Calculated properties

Task: estimate the HSE06 hybrid DFT result for the scandium gallium magnesium oxide ScGaMgO4 (space group R3m).
Answer: computed smallest direct gap 4.995 eV

Task: estimate the HSE06 hybrid DFT result for RbKCu2H4 (space group F-43m).
Answer: computed smallest direct gap 3.783 eV and hole mass (harmonic mean over directions) 0.701 m_e

Task: estimate the vdW-DF result for WMoAs2Br2 (space group P3m1) (-1% biaxial strain in the (0001) plane).
Answer: computed smallest direct gap 0.919 eV

Task: estimate the r2SCANh result for C4H5BrN2O (space group P-1).
Answer: computed smallest direct gap 5.011 eV